Calculated properties

formula & symmetry & case & theory & remark & result \\
\hline
solid InBr3 & - & layered structure, space group C2/m, 2 formula units per primitive cell & rev-vdW-DF2 & the volume may be wrong, to judge by measurements & crystal density 4.676 g/cc; unique-axis length 11.729 Å; lowest optic mode frequency at the Brillouin-zone centre 50 cm^-1 \\
gas-phase dissociative ionization e⁻ + In(C5Me5)Me → In(C5Me5) + CH3⁺ + 2 e⁻ & - & - & PBE0-D3(BJ)//ωB97X-D3(BJ) & not checked against measurements & thermochemical threshold at 0 K 10.33 eV \\
quartz (silica) & P3$_2$21, #154 & complex of C on the O site and Mg on the Si site (C$_\text{O}$–Mg$_\text{Si}$), charge 0, spin 1, about C1 symmetry, nucleus: Si with 4 O at 1.59 to 1.69 Å, 2.75 Å from the atom with the most spin & HSE06 & the ground state is unsure; the isotropic part lacks core polarization & ²⁹Si isotropic hf coupling (A$_{xx}$ + A$_{yy}$ + A$_{zz}$)/3 -24.5 MHz; silicon-29 dipolar hyperfine coupling constant (A∥ − A$_{iso}$)/2 -1.86 MHz \\
interstitial H in amorphous In-Ga-Zn oxide (In:Ga:Zn = 4:2:3) & - & mean over O sites bonded to 1 In + 2 Ga & r2SCAN & a learned potential made the glass; not checked against measurements & energy relative to the mean O site, charge state +1 0.12 eV \\
gaseous Rh(EtCp)(CO)2 & - & name: dicarbonyl(ethylcyclopentadienyl)rhodium & ωB97M-V//ωB97X-D3(BJ) & - & positive-ion energy change on relaxing from the neutral's geometry -0.37 eV \\
monolayer CuInP$_2$S$_6$ in the CuInP$_2$S$_6$-type structure & - & relaxed from a polar start, dipole pointing up & r²SCAN+rVV10 & another form is lower than the polar one & a 6.087 Å \\
reaction Al(acac)* → Al* + acac* on Al-terminated θ-CuAl2(001) & - & acac: acetylacetonate & rev-vdW-DF2 & this method missed its lab check; the surface itself rearranges; DFT didn't follow the whole path & transition-state energy relative to the adsorbed reactant 0.63 eV \\
gaseous SiHCl2I & - & name: dichloroiodosilane & ωB97M-V//ωB97X-D3(BJ) & - & contribution of iodine 5p atomic orbitals to the molecular orbital that loses an electron on vertical ionization 90 %; contribution of chlorine 3p atomic orbitals to the molecular orbital that loses an electron on vertical ionization 8 %; r$_{rms}$ of the orbital vacated on vertical ionisation 1.7 Å \\